Simulation summary

With r2SCAN+rVV10, we obtain for the reaction Cl* + MoF6 → F* + MoF5Cl on chlorinated (-111) face of monoclinic-phase HfO2 with 2.3 singly coordinated and 6.9 bridging Cl ligands per nm² (A = 1.31 nm² per cell) (remark: includes the strain of a crowded layer; the saddle covers only part of the step) a Bader charge of the reacting Hf atom at the transition state of 2.69 e, a Bader charge of the reacting Cl atom at the transition state of -0.60 e, a Bader charge of the reacting Mo atom at the transition state of 3.15 e and a Bader charge of the reacting F atom at the transition state of -0.66 e. With r2SCAN+rVV10, we obtain for the reaction HfCp2Me2 → Hf(C5H5)2Me* + Me* (HfCp2Me2 = bis(cyclopentadienyl)dimethylhafnium) at a full inhibitor layer of aniline (bound by aniline → C6H6N* + ½ H2; 2.7 per nm²), less one molecule per cell, on bare W(110) slab (A = 1.48 nm² per cell) a Bader charge of the reacting Hf atom at the transition state of 2.00 e and a Bader charge of the reacting C atom at the transition state of -0.41 e.